Formula, Symmetry, Case, Method, Remark, Result
BaTlAs(11-20), P3m1, t_film = 9.2 Å, DFT (r2SCAN), -, mean nearest-neighbour distance 2.982 angstrom; slab thickness between the outermost nuclei 7.179 angstrom; shortest interatomic distance 2.820 angstrom
Pt2Sn3, R-3c, "(11-20) surface, 10.2 Å film", DFT (r2SCAN), -, mean nearest-neighbour distance 2.600 angstrom; slab thickness between the outermost nuclei 8.882 angstrom; shortest interatomic distance 2.591 angstrom
V10Co(100), C2/m, t_film = 10.4 Å, DFT (r2SCAN), -, mean nearest-neighbour distance 2.411 angstrom; slab thickness between the outermost nuclei 9.728 angstrom; shortest interatomic distance 2.299 angstrom
CoNiW2P4, P-3m1, "(10-10) surface, 8.6 Å film", DFT (r2SCAN), -, mean nearest-neighbour distance 2.283 angstrom; slab thickness between the outermost nuclei 7.802 angstrom; shortest interatomic distance 2.158 angstrom
Zr5Te4(001), I4/m, t_film = 7.6 Å, DFT (r2SCAN), -, mean nearest-neighbour distance 2.867 angstrom; slab thickness between the outermost nuclei 6.229 angstrom; shortest interatomic distance 2.796 angstrom
Zr5Ru(100), C2/m, t_film = 5.1 Å, DFT (r2SCAN), -, mean nearest-neighbour distance 2.826 angstrom; slab thickness between the outermost nuclei 3.062 angstrom; shortest interatomic distance 2.777 angstrom
BaPd2Sb2(100), P4/nmm, t_film = 9.4 Å, DFT (r2SCAN), -, mean nearest-neighbour distance 2.771 angstrom; slab thickness between the outermost nuclei 7.386 angstrom; shortest interatomic distance 2.598 angstrom
Ir2Rh, P-3m1, "(0001) surface, 6.6 Å film", DFT (r2SCAN), -, mean nearest-neighbour distance 2.650 angstrom; slab thickness between the outermost nuclei 4.279 angstrom; shortest interatomic distance 2.650 angstrom
VTaC2, -, "(100) film, about 13 Å thick, with Cr for the outermost V", DFT (PBEsol), -, mean nearest-neighbour distance 2.062 angstrom; thickness between the outermost atoms 10.90 angstrom; distance from a substituent to the closest unsubstituted atom of the slab 1.887 angstrom
Pd3AuSn, -, "slab model of the (001) surface, approximately 9 Å thick, indexed in the ordered unit cell, with Ag on the outermost Sn sites", DFT (PBEsol), -, mean nearest-neighbour distance 2.711 angstrom; thickness between the outermost atoms 6.981 angstrom; distance from a substituent to the closest unsubstituted atom of the slab 2.792 angstrom
ScNi4As2(001), P42/mnm, t_film = 7.4 Å, DFT (r2SCAN), -, mean nearest-neighbour distance 2.370 angstrom; slab thickness between the outermost nuclei 5.913 angstrom; shortest interatomic distance 2.278 angstrom
vanadium(II) oxide(11-20), R-3m, t_film = 5.3 Å, DFT (r2SCAN), doubtful, mean nearest-neighbour distance 2.045 angstrom; slab thickness between the outermost nuclei 4.324 angstrom; shortest interatomic distance 2.026 angstrom
WSi3C4(010), Cm, t_film = 7.7 Å, DFT (r2SCAN), -, mean nearest-neighbour distance 1.861 angstrom; slab thickness between the outermost nuclei 6.193 angstrom; shortest interatomic distance 1.780 angstrom
Rh3Sn(111), Pm-3m, t_film = 4.5 Å, DFT (r2SCAN), -, mean nearest-neighbour distance 2.653 angstrom; slab thickness between the outermost nuclei 2.719 angstrom; shortest interatomic distance 2.605 angstrom
1T-hafnium(IV) telluride, -, "nanosheet, 2-layer", r²SCAN+D3(BJ), -, mean nearest-neighbour distance 2.880 angstrom; thickness between the outermost atoms 10.26 angstrom; mean spacing of neighbouring layers 6.778 angstrom
RuZn4(110), I4/m, t_film = 13.2 Å, DFT (r2SCAN), -, mean nearest-neighbour distance 2.569 angstrom; slab thickness between the outermost nuclei 12.16 angstrom; shortest interatomic distance 2.484 angstrom